crystal	symmetry	method	result
Sc3Ru2Zn	P-3m1	r²SCAN	worst-axis resistivity scaling figure of merit ρ_0 × λ 25.2 ×10⁻¹⁶ Ω m²
CaLa2Zn2	Cmcm	r²SCAN	worst-axis resistivity scaling figure of merit ρ_0 × λ 30.0 ×10⁻¹⁶ Ω m²
BaCaSi2	Pmc2_1	r²SCAN	worst-axis resistivity scaling figure of merit ρ_0 × λ 81.1 ×10⁻¹⁶ Ω m²
La6Co2Ge	Immm	r²SCAN	worst-axis resistivity scaling figure of merit ρ_0 × λ 51.0 ×10⁻¹⁶ Ω m²
Yb2Ni12As7	P-6	r²SCAN	worst-axis resistivity scaling figure of merit ρ_0 × λ 28.9 ×10⁻¹⁶ Ω m²
Sc2TiNi2	Immm	r²SCAN	worst-axis resistivity scaling figure of merit ρ_0 × λ 15.6 ×10⁻¹⁶ Ω m²
Zr2Cr4Si5	Ibam	r²SCAN	worst-axis resistivity scaling figure of merit ρ_0 × λ 68.2 ×10⁻¹⁶ Ω m²
La2Rh4Sb3As	P-4m2	r²SCAN	worst-axis resistivity scaling figure of merit ρ_0 × λ 54.2 ×10⁻¹⁶ Ω m²
Y5PtAu2	Pbam	r²SCAN	worst-axis resistivity scaling figure of merit ρ_0 × λ 45.0 ×10⁻¹⁶ Ω m²
BaNiCuSi	P6_3mc	r²SCAN	worst-axis resistivity scaling figure of merit ρ_0 × λ 93.3 ×10⁻¹⁶ Ω m²
TaRuPt2	I4/mmm	r²SCAN	worst-axis resistivity scaling figure of merit ρ_0 × λ 22.0 ×10⁻¹⁶ Ω m²; charge-current spin polarization P_j -23 %
Mg2AgIn2	Amm2	r²SCAN	worst-axis resistivity scaling figure of merit ρ_0 × λ 11.6 ×10⁻¹⁶ Ω m²
MgAg3Ga6	Cmc2_1	r²SCAN	worst-axis resistivity scaling figure of merit ρ_0 × λ 22.5 ×10⁻¹⁶ Ω m²
BaMg2PtSi	I4mm	r²SCAN	worst-axis resistivity scaling figure of merit ρ_0 × λ 31.1 ×10⁻¹⁶ Ω m²
Sc3AsS2	P-3m1	r²SCAN	worst-axis resistivity scaling figure of merit ρ_0 × λ 15.2 ×10⁻¹⁶ Ω m²
AgGaSn3	C2/m	r²SCAN	worst-axis resistivity scaling figure of merit ρ_0 × λ 23.2 ×10⁻¹⁶ Ω m²
RuRh2Al3	P4/mmm	r²SCAN	worst-axis resistivity scaling figure of merit ρ_0 × λ 19.3 ×10⁻¹⁶ Ω m²
Ca3Pd2Ge3	Cmcm	r²SCAN	worst-axis resistivity scaling figure of merit ρ_0 × λ 28.1 ×10⁻¹⁶ Ω m²
ZrRuGa	P-62m	r²SCAN	worst-axis resistivity scaling figure of merit ρ_0 × λ 16.5 ×10⁻¹⁶ Ω m²
Ti4InAlN2	P-6m2	r²SCAN	worst-axis resistivity scaling figure of merit ρ_0 × λ 19.7 ×10⁻¹⁶ Ω m²
HfTi3Ru2	P4/mmm	r²SCAN	worst-axis resistivity scaling figure of merit ρ_0 × λ 18.8 ×10⁻¹⁶ Ω m²
HfPdAu2	Pmmn	r²SCAN	worst-axis resistivity scaling figure of merit ρ_0 × λ 24.7 ×10⁻¹⁶ Ω m²
Y2Pd4Ga3	Cmce	r²SCAN	worst-axis resistivity scaling figure of merit ρ_0 × λ 17.6 ×10⁻¹⁶ Ω m²
Y3Pd3Ga	C2/m	r²SCAN	worst-axis resistivity scaling figure of merit ρ_0 × λ 35.8 ×10⁻¹⁶ Ω m²